| compound | symmetry | case | functional | remark | result |
|---|---|---|---|---|---|
| RuRh$_{3}$ | I4/mmm | - | hybrid DFT (HSE06) | - | lowest zone-centre optic mode frequency (negative when imaginary) 169.7 cm^-1 |
| Mg2Sn4S5Se | Pmm2 | - | DFT (PBEsol) | - | lowest zone-centre optic mode frequency (negative when imaginary) -56.16 cm^-1 |
| Ba$_{2}$Au$_{2}$CoO$_{2}$Se$_{2}$ | I4/mmm | - | PET-OMat-S (machine-learned potential) | - | lowest zone-centre optic mode frequency (negative when imaginary) -50.88 cm^-1 |
| Rb2K2SeS | Pmn21 | +0.5% biaxial strain in the (010) plane | DFT (r2SCAN) | - | lowest zone-centre optic mode frequency (negative when imaginary) 46.13 cm^-1; direction-averaged optical dielectric constant 3.329; static refractive index n(0) averaged over directions 1.824 |
| ScHf3O2S2 | P3m1 | - | SevenNet-0 (machine-learned potential) | doubtful: it relaxed to a cell whose proportions differ from the given one's by over 8% | lowest zone-centre optic mode frequency (negative when imaginary) 49.26 cm^-1 |
| InGaAlAs$_{3}$ | Cm | - | PET-OMAD-S+D3(BJ) (machine-learned potential) | - | lowest zone-centre optic mode frequency (negative when imaginary) 52.62 cm^-1; average κ$_{L}$ at 300 K 14.01 W/(m K); Tr(κ$_{L}$)/3 at 300 K with zero isotopic mass variance 14.06 W/(m K) |
| AgNO3 | R-3c | - | DFT (PBEsol) | - | lowest zone-centre optic mode frequency (negative when imaginary) 19.95 cm^-1 |
| MnP-type PdSi | Pnma | -3.6% biaxial strain in the (100) plane | DFT (PBEsol) | - | lowest zone-centre optic mode frequency (negative when imaginary) 97.82 cm^-1 |